Computed values

crystal, space group, theory, result
NaCl-type mercuric selenide, -, r2SCAN, "ε″ (interband, 0.5 eV) 1.6; ε″ (interband, 0.75 eV) 0.33; ε″ (interband, 1 eV) 0.46; ε″ (interband, 1.25 eV) 2.4; ε″ (interband, 1.5 eV) 2.7; ε″ (interband, 2 eV) 7.3"
BaIn2As, "P4mm, No. 99", r2SCAN+rVV10, "ε″ (interband, 3 eV) 16; ε″ (interband, 5 eV) 5.3"
MgSnP, "C2/m, No. 12", r2SCAN+rVV10, "ε″ (interband, 0.5 eV) 2.7; ε″ (interband, 0.75 eV) 3.8; ε″ (interband, 1 eV) 3.2; ε″ (interband, 1.25 eV) 6.1; ε″ (interband, 1.5 eV) 6.5; ε″ (interband, 2 eV) 5.6"
PdAu3, "Pmmn, No. 59", r2SCAN, "ε″ (interband, 0.5 eV) 40; ε″ (interband, 0.75 eV) 11; ε″ (interband, 1 eV) 8.4; ε″ (interband, 1.25 eV) 13; ε″ (interband, 1.5 eV) 16; ε″ (interband, 2 eV) 14"
YRu4P12, Im-3, r2SCAN, "ε″ (interband, 3 eV) 13; ε″ (interband, 5 eV) 17"
La6Ge2AsSe3, "C2/m, No. 12", r2SCAN+rVV10, "ε″ (interband, 3 eV) 7.7; ε″ (interband, 5 eV) 7.8"
Hf2RhAl3, R-3m, r2SCAN, "ε″ (interband, 0.5 eV) 73; ε″ (interband, 0.75 eV) 43; ε″ (interband, 1 eV) 39; ε″ (interband, 1.25 eV) 30; ε″ (interband, 1.5 eV) 26; ε″ (interband, 2 eV) 18"
Rh5Ir4Zn, "P4/mmm, No. 123", r2SCAN, "ε″ (interband, 0.5 eV) 239; ε″ (interband, 0.75 eV) 97; ε″ (interband, 1 eV) 61; ε″ (interband, 1.25 eV) 50; ε″ (interband, 1.5 eV) 42; ε″ (interband, 2 eV) 36"
ScRhIn, "Cmcm, No. 63", r2SCAN, "ε″ (interband, 0.5 eV) 66; ε″ (interband, 0.75 eV) 28; ε″ (interband, 1 eV) 28; ε″ (interband, 1.25 eV) 29; ε″ (interband, 1.5 eV) 23; ε″ (interband, 2 eV) 18"
MgRh2Ga4, P42/mnm, r2SCAN, "ε″ (interband, 3 eV) 18; ε″ (interband, 5 eV) 9.4"
Rh2MnAl, "P4/mmm, No. 123", r2SCAN, "ε″ (interband, 3 eV) 14; ε″ (interband, 5 eV) 8.2"
SnAsSe4, C2/m, r2SCAN+rVV10, "ε″ (interband, 0.5 eV) 2.6; ε″ (interband, 0.75 eV) 6.6; ε″ (interband, 1 eV) 7.4; ε″ (interband, 1.25 eV) 6.4; ε″ (interband, 1.5 eV) 7.6; ε″ (interband, 2 eV) 4.9"
SrEuZrTiO6, "F-43m, No. 216", r2SCAN, "ε″ (interband, 3 eV) 0.76; ε″ (interband, 5 eV) 5.4"
Ca2Au12Zn5, "R-3m, No. 166", r2SCAN, "ε″ (interband, 3 eV) 5.2; ε″ (interband, 5 eV) 5.3"
Y3SiTe2, "Immm, No. 71", r2SCAN+rVV10, "ε″ (interband, 3 eV) 7.8; ε″ (interband, 5 eV) 8.2"
Ta6NbRh, "Amm2, No. 38", r2SCAN, "ε″ (interband, 3 eV) 16; ε″ (interband, 5 eV) 14"
Y2Ga, "I4/mcm, No. 140", r2SCAN, "ε″ (interband, 3 eV) 7.2; ε″ (interband, 5 eV) 8.3"
Ti2Ru3Ga, "P-3m1, No. 164", r2SCAN, "ε″ (interband, 3 eV) 30; ε″ (interband, 5 eV) 13"
La2Ni3CuSb4, P-4m2, r2SCAN, "ε″ (interband, 3 eV) 12; ε″ (interband, 5 eV) 8.5"
α-titanium, -, r2SCAN, "ε″ (interband, 0.5 eV) 31; ε″ (interband, 0.75 eV) 54; ε″ (interband, 1 eV) 36; ε″ (interband, 1.25 eV) 31; ε″ (interband, 1.5 eV) 31; ε″ (interband, 2 eV) 31"
Y2MgGa2, "P4/mbm, No. 127", r2SCAN, "ε″ (interband, 3 eV) 9.8; ε″ (interband, 5 eV) 7.0"
ScIr2Si2, "P4/nmm, No. 129", r2SCAN, "ε″ (interband, 0.5 eV) 52; ε″ (interband, 0.75 eV) 35; ε″ (interband, 1 eV) 40; ε″ (interband, 1.25 eV) 26; ε″ (interband, 1.5 eV) 19; ε″ (interband, 2 eV) 16"
Hf8C4ON3, R-3m, r2SCAN, "ε″ (interband, 0.5 eV) 62; ε″ (interband, 0.75 eV) 27; ε″ (interband, 1 eV) 10; ε″ (interband, 1.25 eV) 12; ε″ (interband, 1.5 eV) 11; ε″ (interband, 2 eV) 4.9"
NbPd2Ag, P4/mmm, r2SCAN, "ε″ (interband, 0.5 eV) 79; ε″ (interband, 0.75 eV) 44; ε″ (interband, 1 eV) 30; ε″ (interband, 1.25 eV) 29; ε″ (interband, 1.5 eV) 27; ε″ (interband, 2 eV) 17"